the mercury zinc sulfide Hg₂Zn₃S₅ (space group R3m) was studied in DFT-HSE06, where its lowest q = 0 optical phonon frequency ν_opt (minus sign if imaginary) equals 25.26 cm^-1.

Within MACE-MPA-0 (machine-learned potential), YNi₃Cu₂ intermetallic (space group P6/mmm) (+1.5% biaxial strain in (0001), no Poisson relaxation) is found to have a lowest q = 0 optical phonon frequency ν_opt (minus sign if imaginary) of 57.86 cm^-1.

γ-elemental nitrogen was studied in CHGNet 0.3.0+D3(BJ) (machine-learned potential), where its lowest q = 0 optical phonon frequency ν_opt (minus sign if imaginary) equals 18.47 cm^-1.

GaIn₂N₂As (space group P3m1) ([11̄00]–[112̄0] shear strain: +1.5%) was studied in MACE-MPA-0 (machine-learned potential), where its lowest q = 0 optical phonon frequency ν_opt (minus sign if imaginary) equals 56.19 cm^-1.

TaAu intermetallic (space group Cmme) (under 5 GPa pressure) was studied in DFT-HSE06, where its lowest q = 0 optical phonon frequency ν_opt (minus sign if imaginary) equals 49.21 cm^-1.

Within DFT-PBEsol, Sn₃Zn₄GeN₈ (space group P1) is found to have a lowest q = 0 optical phonon frequency ν_opt (minus sign if imaginary) of 101.0 cm^-1.

Within DFT-r2SCAN, MnCoZn₄ intermetallic (space group P4/mmm) (-1% strain applied along the [100] axis) (remark: doubtful) is found to have a lowest q = 0 optical phonon frequency ν_opt (minus sign if imaginary) of -63.74 cm^-1.

Within DFT-PBEsol, Sc2ZnIn (space group P4/mmm) (+2.25% shear strain between [100] and [001]) is found to have a lowest q = 0 optical phonon frequency ν_opt (minus sign if imaginary) of 112.1 cm^-1.